compound, symmetry, case, theory, remark, result
O₆SbScTi, "P4₂nm, no. 102", "temperature: 300, grain: 20", "Boltzmann equation in PET-MAD, on a structure that the potential relaxed and DFT didn't", -, "relative weight of the Wigner coherence term in κ_lat at 300 K (BTE with an ML interatomic potential) 5.64 %; four-phonon scattering fraction for heat-carrying phonons at 300 K (BTE, MLIP) 3.6 %; phonon mean-free-path at a normalised accumulated thermal conductivity of 0.5 at 300 K (Peierls–Boltzmann equation, ML interatomic potential) 36.4 nm; a-axis lattice thermal conductivity at 300 K (BTE, machine-learned potential) 12.59 W/(m·K); MLIP-based phonon thermal conductivity in the b direction at 300 K from Boltzmann transport theory 12.59 W/(m·K); c-axis phonon thermal conductivity κph at T = 300 K (Boltzmann transport equation, MLFF) 11.62 W/(m·K)"
O₆Ta₂Ti, "P4₂/mnm, no. 136", (100)-oriented surface, r2SCAN, -, γ_surf 1.05 J/m^2
Fe₅O₉Rh, "P3c1, no. 158", -, "Meep, on r2SCAN with the gap of HSE06", -, wire-grid extinction ratio (ER) at λ = 193 nm 28.3 dB; WGP transmission T (λ = 193 nm) 28 %
CaLiMgNaP₂, "P3m1, no. 156", -, "at 0 K, r2SCAN", -, max. clamped EO coefficient rij 1.11 pm/V; clamped Pockels figure of merit n³r maximised over direction 21.2 pm/V; maximum clamped n³r/ε (ε along the applied field) 1.43 pm/V
BMg, "P6₃/mmc, no. 194", spin-unpolarized, r2SCAN, -, volume 13.1 Å³/atom
CNZr₂, "I4₁/amd, no. 141", -, r2SCAN, -, red-green coordinate a* minus yellow-blue coordinate b* 14
CuGaSe₂, "P4̄m2, no. 115", -, HSE06, -, net magnetic moment μ 0.00 Bohr magnetons per atom
AlGaOs₂RuSi₃, "P1̄, no. 2", -, r2SCAN, -, bulk elastic modulus 212 GPa
K3Mo2O7Br, P63/mmc, (11-21) surface, r2SCAN+rVV10, perhaps lowered by a distortion, γ_surf 0.21 J/m^2
LiMg₅RbTe₈Zn₂, "Cm, no. 8", -, HSEsol, -, ΔHf -0.89 eV atom⁻¹
Ga₄K₃NaO₈, "Pca2₁, no. 29", temperature: 300, "Boltzmann equation in PET-MAD, on a structure that the potential relaxed and DFT didn't", -, "four-phonon scattering fraction for heat-carrying phonons at 300 K (BTE, MLIP) 16.0 %; phonon mean-free-path at a normalised accumulated thermal conductivity of 0.5 at 300 K (Peierls–Boltzmann equation, ML interatomic potential) 6.0 nm; a-axis lattice thermal conductivity at 300 K (BTE, machine-learned potential) 1.13 W/(m·K); MLIP-based phonon thermal conductivity in the b direction at 300 K from Boltzmann transport theory 1.02 W/(m·K); c-axis phonon thermal conductivity κph at T = 300 K (Boltzmann transport equation, MLFF) 1.39 W/(m·K)"
B₆Li₂ScTi, "P3m1, no. 156", -, r2SCAN, -, ρ 2.78 g/cm3; energy above the convex hull of competing phases 23 meV per atom; energy of cohesion 5.58 eV atom⁻¹; DOS at the Fermi level 0.20 per eV per atom